formula & symmetry & case & theory & remark & result \\
\hline
zinc-blende ZnSe & - & Hf interstitial migration, q = +2 & HSE06 & this method missed its lab check & energy barrier for migration in three dimensions 0.67 eV \\
zircon-type ZrSiO4 & I4_1/amd & Ge interstitial migration, q = 0 & r²SCAN & - & migration barrier along [0 0 1] 0.31 eV; E_m (3D, upper bound) 1.29 eV \\
diamond-cubic silicon & - & Cu interstitial migration, q = 0, unpaired electrons: 1 & RPA+ on HSE06's orbitals & At the lowest form or the saddle a carrier is only weakly bound, and spreads over much of the supercell; HSE06's gap at that k-point is only 0.32 eV in one structure, and the RPA is unsure at small gaps; The program warned of gap_may_close and lost_moment & energy barrier for migration in three dimensions 0.24 eV \\
Al2O3 & - & Ga migration by the vacancy mechanism, θ-phase, on Al's site, paired with a vacancy of Al, charge -3 & RPA+ on HSE06's orbitals & r2SCAN's value in the smaller cell, where this and the later corrections are taken, differs from the larger cell's by 0.20 eV; this method missed its lab check & migration barrier along [0 1 0] 2.60 eV \\
3C-silicon carbide & F-43m & V_Si-mediated B_Si diffusion, q = 0, unpaired electrons: 1 & r²SCAN & - & 3D migration energy barrier E_m 6.92 eV; energy of the highest saddle point for an impurity jump 5.88 eV \\
fluorite-type calcium fluoride & Fm-3m & N interstitial migration, q = +1, unpaired electrons: 2 & HSE06 & - & 3D migration energy barrier E_m 0.91 eV \\
zinc-blende gallium antimonide & - & H interstitial migration, q = +1 & r²SCAN & - & energy barrier for migration in three dimensions 0.55 eV \\
LiTaO3 & - & H migration by the interstitial mechanism, rhombohedral, charge +1 & RPA+ on HSE06's orbitals & this method missed its lab check & migration barrier along [1 -1 -1] 0.55 eV \\
zinc-blende ZnS & - & vanadium interstitial migration, q = +2, unpaired electrons: 3 & r²SCAN & By the program's test, r2SCAN's top is a crossing of two electronic states, and not a smooth saddle; this method missed its lab check & energy barrier for migration in three dimensions 1.64 eV \\
Mo & Im-3m & In migration by the vacancy mechanism, bcc, on Mo's site, paired with a vacancy of Mo & r²SCAN & - & 3D migration energy barrier E_m 1.70 eV; energy of the highest saddle point for an impurity jump 0.55 eV; activation energy for diffusion 4.15 eV; vacancy formation energy 3.07 eV; solute-vacancy binding energy (positive when binding is favorable) 0.61 eV \\
TaC & Fm-3m & Ga migration by the vacancy mechanism, rock-salt, on Ta's site, paired with a vacancy of Ta & r²SCAN & The lowest form has the vacancy as far from the guest as the definition allows, so they may repel, and be kept together only by the definition & 3D migration energy barrier E_m 4.63 eV; energy of the highest saddle point for an impurity jump 0.83 eV \\
TiO2 & - & N migration by the interstitial mechanism, anatase, charge -1 & RPA+ on r²SCAN's orbitals & this method missed its lab check & activation energy for migration in the (0 0 1) plane 1.97 eV \\
zinc-blende boron arsenide & - & H interstitial migration, q = -1 & RPA+ on HSE06's orbitals & this method missed its lab check & energy barrier for migration in three dimensions 1.11 eV \\
GaAs & F-43m & Sn migration by the vacancy mechanism, zinc-blende, on Ga's site, paired with a vacancy of Ga, charge -2 & r²SCAN & - & 3D migration energy barrier E_m 2.17 eV; energy of the highest saddle point for an impurity jump 1.91 eV \\
bixbyite scandium oxide & - & F interstitial migration, q = -1 & RPA+ on HSE06's orbitals & this method missed its lab check & energy barrier for migration in three dimensions 2.19 eV \\
polar orthorhombic hafnium oxide & - & Ar interstitial migration, q = 0 & HSE06 & r2SCAN's value in the smaller cell, where this and the later corrections are taken, differs from the larger cell's by 0.24 eV; this method missed its lab check & migration barrier along [1 0 0] 1.59 eV \\